DFT results

PdY (space group Cmcm) / PBEsol (remark: not checked against measurements) / specific Sharvin conductance, (111) plane 0.681 ×10¹⁵ S/m² / orientation-averaged ballistic conductance per unit area 0.614 ×10¹⁵ S/m²
MgPPd5 (space group P4/mmm), structure optimized with r2SCAN / LAK / specific Sharvin conductance, (001) plane 0.454 ×10¹⁵ S/m² / specific Sharvin conductance, (100) plane 0.347 ×10¹⁵ S/m² / specific Sharvin conductance, (110) plane 0.371 ×10¹⁵ S/m² / specific Sharvin conductance, (101) plane 0.413 ×10¹⁵ S/m² / specific Sharvin conductance, (111) plane 0.410 ×10¹⁵ S/m²
Ba2BiSb2 (space group Immm), r2SCAN-optimized geometry with lattice parameters a < b < c / HSE06 (remark: without dispersion, so weakly bound layers or chains may lie too far apart) / specific Sharvin conductance, (001) plane 0.0510 ×10¹⁵ S/m² / specific Sharvin conductance, (100) plane 0.211 ×10¹⁵ S/m² / specific Sharvin conductance, (010) plane 0.433 ×10¹⁵ S/m² / specific Sharvin conductance, (110) plane 0.307 ×10¹⁵ S/m² / specific Sharvin conductance, (101) plane 0.193 ×10¹⁵ S/m² / specific Sharvin conductance, (011) plane 0.346 ×10¹⁵ S/m²
GeHfRu (space group P-62m), structure optimized with r2SCAN / HSE06 / specific Sharvin conductance, (0001) plane 0.756 ×10¹⁵ S/m² / specific Sharvin conductance, (10-10) plane 0.158 ×10¹⁵ S/m² / specific Sharvin conductance, (11-20) plane 0.155 ×10¹⁵ S/m² / specific Sharvin conductance, (10-11) plane 0.649 ×10¹⁵ S/m²
YPtP (space group P-6m2), r2SCAN structure / HSE06 / specific Sharvin conductance, (0001) plane 0.395 ×10¹⁵ S/m² / specific Sharvin conductance, (10-10) plane 0.374 ×10¹⁵ S/m² / specific Sharvin conductance, (11-20) plane 0.370 ×10¹⁵ S/m² / specific Sharvin conductance, (10-11) plane 0.429 ×10¹⁵ S/m²
CdNa2Sn (space group P63/mmc), structure optimized with r2SCAN / PBEsol (remark: its Fermi surface is small, so slight doping could change this greatly) / specific Sharvin conductance, (0001) plane 0.0208 ×10¹⁵ S/m² / specific Sharvin conductance, (10-10) plane 0.0593 ×10¹⁵ S/m² / specific Sharvin conductance, (11-20) plane 0.0588 ×10¹⁵ S/m² / specific Sharvin conductance, (10-11) plane 0.0555 ×10¹⁵ S/m²
LaCu2Ge2 (space group I4/mmm), r2SCAN structure / r2SCAN+SOC / specific Sharvin conductance, (001) plane 0.504 ×10¹⁵ S/m² / specific Sharvin conductance, (100) plane 0.458 ×10¹⁵ S/m² / specific Sharvin conductance, (110) plane 0.438 ×10¹⁵ S/m² / specific Sharvin conductance, (101) plane 0.474 ×10¹⁵ S/m² / specific Sharvin conductance, (111) plane 0.451 ×10¹⁵ S/m²
B7ReY3 (space group Cmcm), relaxed using the r2SCAN functional, a the shortest axis and b the longest / PBEsol / specific Sharvin conductance, (001) plane 0.192 ×10¹⁵ S/m² / specific Sharvin conductance, (100) plane 0.239 ×10¹⁵ S/m² / specific Sharvin conductance, (010) plane 0.176 ×10¹⁵ S/m² / specific Sharvin conductance, (110) plane 0.238 ×10¹⁵ S/m² / specific Sharvin conductance, (101) plane 0.235 ×10¹⁵ S/m² / specific Sharvin conductance, (011) plane 0.187 ×10¹⁵ S/m²